Simulation summary

We ran PET-OMat-S (machine-learned potential) on Ag substituting for Mg in hexagonal Ca5Mg (#187) (substituted fraction x = 1/4) and found that its substitution energy is -0.93 eV.
We ran HSE06 on Zr substituting for Ti (next to 6 N) in rhombohedral Ti5Al2CN2 (#166) (substituted fraction x = 1/20) (remark: doubtful: it includes the strain energy of another functional's geometry) and found that its substitution energy is 0.44 eV.
We ran r²SCAN on Zr substituting for Ga in FeCo2Ga (Fm-3m) (1 in 8) and found that its substitution energy is 0.72 eV.
We ran HSE06 on Ge substituting for P (site 2 of 2) in CsSiP2O7F (P21) (1 in 8) and found that its substitution energy is 5.22 eV.
When C substituting for N (next to 4 Ti and 2 W) in Ti2W2N3 (I4/mmm) (1 in 15) is calculated with optPBE-vdW (remark: doubtful: it includes the strain energy of another functional's geometry), the substitution energy is 1.22 eV.
When Zn substituting for Ga (4-fold site) in orthorhombic YAu2Ga2 (#67) (substituted fraction x = 1/12) is calculated with SevenNet-l3i5 (machine-learned potential), the substitution energy is 0.12 eV.
When Cd substituting for Nb in rock-salt NbC (Fm-3m) (1 in 16) is calculated with MACE-MPA-0 (machine-learned potential), the substitution energy is 4.33 eV.
We ran MACE-MPA-0 (machine-learned potential) on In substituting for Mo in trigonal molybdenum phosphide (#156) (substituted fraction x = 1/18) and found that its substitution energy is 3.65 eV.
We ran r2SCAN+rVV10 on Pd substituting for Ir (next to 6 Ir and 6 Ta) in tetragonal Ta4Ir5 (#139) (substituted fraction x = 1/15) and found that its substitution energy is 0.94 eV.
When Hf substituting for Bi (3-fold site) in orthorhombic Bi2TeO5 (#39) (substituted fraction x = 1/8) is calculated with SevenNet-0 (machine-learned potential) (remark: doubtful: it includes the strain energy of another functional's geometry), the substitution energy is -5.68 eV.
We ran HSE06 on Mg substituting for In in monoclinic InGaSSe (#10) (substituted fraction x = 1/8) (remark: doubtful: it includes the strain energy of another functional's geometry) and found that its substitution energy is 0.52 eV.
When In substituting for Ni in NiCo2S4 (I41/amd) (1 in 4) is calculated with r²SCAN, the substitution energy is 0.26 eV.
When S substituting for O (site 1 of 3) in gamma-trititanium pentoxide (substituted fraction x = 1/20) is calculated with r²SCAN, the substitution energy is 4.27 eV.
We ran WC on W substituting for Sc in 2H-ScCuO2 (substituted fraction x = 1/8) (remark: doubtful: it includes the strain energy of another functional's geometry) and found that its substitution energy is 6.89 eV.
When Sn substituting for Cd in cubic cadmium telluride (substituted fraction x = 1/16) is calculated with r²SCAN, the substitution energy is 1.46 eV.
When Si substituting for Al (next to 8 Al and 4 Mo) in TaTiMo2Al12 (Fmmm) (1 in 24) is calculated with MACE-MPA-0 (machine-learned potential), the substitution energy is 0.34 eV.